DFT results

We ran r2SCAN on Rh₂Pd₃Pt₂ (P1̄) and found that its absolute value of the spin moment μ_S at the Rh site (SOC included) is 1.04 Bohr magnetons, its absolute value of the spin moment μ_S at the Pd site (SOC included) is 0.36 Bohr magnetons, its absolute value of the spin moment μ_S at the Pt site (SOC included) is 0.40 Bohr magnetons and its net spin magnetisation including spin-orbit coupling is 3.83 μB per formula unit.

We ran r²SCAN+U on BaPuF₅ (P4/mmm) and found that its absolute value of the spin moment μ_S at the Pu site (SOC included) is 4.32 Bohr magnetons.

When U₂Ni₂₁B₆ (Fm3̄m) is calculated with r2SCAN, the absolute value of the spin moment μ_S at the U site (SOC included) is 0.00 Bohr magnetons, the absolute value of the spin moment μ_S at the Ni site (SOC included) is 0.00 Bohr magnetons and the net spin magnetisation including spin-orbit coupling is 0.00 μB per formula unit.

When BaV₂SbO₈ (P3̄) is calculated with r²SCAN+U, the absolute value of the spin moment μ_S at the V site (SOC included) is 0.21 Bohr magnetons and the net spin magnetisation including spin-orbit coupling is 0.85 μB per formula unit.

When Co₂MnPaO₆ (P1) is calculated with r²SCAN+U, the absolute value of the spin moment μ_S at the Co site (SOC included) is 2.53 Bohr magnetons, the absolute value of the spin moment μ_S at the Mn site (SOC included) is 3.37 Bohr magnetons and the net spin magnetisation including spin-orbit coupling is 4.00 μB per formula unit.

We ran r2SCAN on Gd₂W₂O₉ (Cmcm) and found that its absolute value of the spin moment μ_S at the Gd site (SOC included) is 6.78 Bohr magnetons.

When LaBi3Fe4O12 (Pm) is calculated with r²SCAN+U, the absolute value of the spin moment μ_S at the Fe site (SOC included) is 3.93 Bohr magnetons.

We ran r²SCAN+rVV10 on Rb2UPu2Se6 (C2/m) and found that its absolute value of the spin moment μ_S at the U site (SOC included) is 1.92 Bohr magnetons, its absolute value of the spin moment μ_S at the Pu site (SOC included) is 4.63 Bohr magnetons and its net spin magnetisation including spin-orbit coupling is 11.61 μB per formula unit.

When URh₃B (Pm3̄m) is calculated with r2SCAN, the absolute value of the spin moment μ_S at the U site (SOC included) is 1.92 Bohr magnetons and the net spin magnetisation including spin-orbit coupling is 2.01 μB per formula unit.

We ran r2SCAN on alpha-KGdW₂O₈ and found that its absolute value of the spin moment μ_S at the Gd site (SOC included) is 6.85 Bohr magnetons and its net spin magnetisation including spin-orbit coupling is 6.97 μB per formula unit.

When Cs₂NiICl₆ (I4/mmm) is calculated with r²SCAN+U+rVV10, the absolute value of the spin moment μ_S at the Ni site (SOC included) is 1.44 Bohr magnetons and the absolute value of the spin moment μ_S at the I site (SOC included) is 0.20 Bohr magnetons.

When HfCo₆Ga₆ (Immm) is calculated with r2SCAN, the absolute value of the spin moment μ_S at the Co site (SOC included) is 1.66 Bohr magnetons.

When LaYI₅ (P2₁/m) is calculated with r²SCAN+rVV10, the absolute value of the spin moment μ_S at the La site (SOC included) is 0.18 Bohr magnetons and the absolute value of the spin moment μ_S at the Y site (SOC included) is 0.20 Bohr magnetons.

When MgZrCoIr (F4̄3m) is calculated with r2SCAN, the absolute value of the spin moment μ_S at the Co site (SOC included) is 1.34 Bohr magnetons.

We ran r²SCAN+rVV10 on NiTe (P4/nmm) and found that its absolute value of the spin moment μ_S at the Ni site (SOC included) is 0.42 Bohr magnetons.

When KTl₂PdF₆ (P2₁/c) is calculated with r2SCAN, the absolute value of the spin moment μ_S at the Pd site (SOC included) is 0.61 Bohr magnetons.

We ran r²SCAN+rVV10 on K₂ScPaTe₄ (P2/m) and found that its absolute value of the spin moment μ_S at the Sc site (SOC included) is 0.21 Bohr magnetons and its absolute value of the spin moment μ_S at the Pa site (SOC included) is 1.23 Bohr magnetons.

When CePu₂PN₅ (I4/mcm) is calculated with r2SCAN, the absolute value of the spin moment μ_S at the Ce site (SOC included) is 0.82 Bohr magnetons, the absolute value of the spin moment μ_S at the Pu site (SOC included) is 3.90 Bohr magnetons, the absolute value of the spin moment μ_S at the N site (SOC included) is 0.07 Bohr magnetons and the net spin magnetisation including spin-orbit coupling is 9.66 μB per formula unit.

When ordered Cs₁.₅K₀.₅ReO₄ (C2/m) is calculated with r2SCAN, the absolute value of the spin moment μ_S at the Re site (SOC included) is 0.28 Bohr magnetons.

When K₂NaPuF₈ (I4/mmm) is calculated with r2SCAN, the absolute value of the spin moment μ_S at the Pu site (SOC included) is 2.62 Bohr magnetons and the net spin magnetisation including spin-orbit coupling is 2.86 μB per formula unit.

When Tl₂SrUSe₄ (P2/m) is calculated with r²SCAN+rVV10, the absolute value of the spin moment μ_S at the U site (SOC included) is 1.89 Bohr magnetons.

We ran r²SCAN+U on AmMoO₄ (C2/c) and found that its absolute value of the spin moment μ_S at the Am site (SOC included) is 5.27 Bohr magnetons, its absolute value of the spin moment μ_S at the Mo site (SOC included) is 0.57 Bohr magnetons and its net spin magnetisation including spin-orbit coupling is 6.84 μB per formula unit.

We ran r²SCAN+rVV10 on Ce₆US₁₂ (R3̄) and found that its absolute value of the spin moment μ_S at the Ce site (SOC included) is 0.81 Bohr magnetons, its absolute value of the spin moment μ_S at the U site (SOC included) is 1.17 Bohr magnetons and its net spin magnetisation including spin-orbit coupling is 5.85 μB per formula unit.

When MoNi4Pt5 (P4/mmm) is calculated with r2SCAN, the absolute value of the spin moment μ_S at the Ni site (SOC included) is 0.91 Bohr magnetons.

When HfV₂Mn₃ (P4/mmm) is calculated with r2SCAN, the absolute value of the spin moment μ_S at the Hf site (SOC included) is 0.57 Bohr magnetons, the absolute value of the spin moment μ_S at the V site (SOC included) is 2.08 Bohr magnetons, the absolute value of the spin moment μ_S at the Mn site (SOC included) is 3.08 Bohr magnetons and the net spin magnetisation including spin-orbit coupling is 3.25 μB per formula unit.

When Fe4CoIr5 (Pmmm) is calculated with r2SCAN, the absolute value of the spin moment μ_S at the Fe site (SOC included) is 3.22 Bohr magnetons and the absolute value of the spin moment μ_S at the Co site (SOC included) is 2.13 Bohr magnetons.

When Nb₈Co₂RhSb₄ (I4̄2m) is calculated with r2SCAN, the absolute value of the spin moment μ_S at the Co site (SOC included) is 1.05 Bohr magnetons.

When Rb₂TlFeCl₆ (R3̄m) is calculated with r²SCAN+U+rVV10, the absolute value of the spin moment μ_S at the Fe site (SOC included) is 4.02 Bohr magnetons.

We ran r2SCAN on CaBiIrO₆ (P3̄1c) and found that its absolute value of the spin moment μ_S at the Ir site (SOC included) is 0.62 Bohr magnetons.

When HfMo₂Fe₉ (R3̄m) is calculated with r2SCAN, the absolute value of the spin moment μ_S at the Hf site (SOC included) is 0.40 Bohr magnetons and the net spin magnetisation including spin-orbit coupling is 20.84 μB per formula unit.

When Li₃Tl₃VCl₈ (R3̄m) is calculated with r²SCAN+U+rVV10, the absolute value of the spin moment μ_S at the V site (SOC included) is 2.52 Bohr magnetons and the net spin magnetisation including spin-orbit coupling is 3.00 μB per formula unit.

We ran r2SCAN on Ba₂Cu₂IrO₆ (R3̄m) and found that its absolute value of the spin moment μ_S at the Ir site (SOC included) is 0.62 Bohr magnetons.